[r2SCAN+rVV10] Cs₃Hf₁₂N₁₆ in #155: volumetric mass density = 10.07 g cm⁻³, energy above the lowest-energy combination of other phases = 17 meV/atom, cohesive energy of the solid = 6.88 eV/atom, density of states at the Fermi level = 0.16 per eV per atom
[HSE06] K2TaNbO6 in P4mm: calculated minimum direct band gap = 3.27 eV, calculated SOC-corrected band gap = 3.23 eV, volumetric mass density = 5.81 g cm⁻³, energy above the lowest-energy combination of other phases = 3 meV/atom [experiment: KTa0.5Nb0.5O3 (alloy): band gap = 3.6 eV]
[r2SCAN+rVV10] CdBe₄Te₅ in #5, (112) face: surface energy σ = 0.5 J/m^2
[HSE06, as a correction to r2SCAN] double perovskite Ca₂GaTaO₆, (001) face, against: GaN (remark: from the mean of two faces 2.0 eV apart; about 1.8 eV more on a face of like energy): IP (HSE06) = 6.66 eV, HSE06 electron affinity = 0.57 eV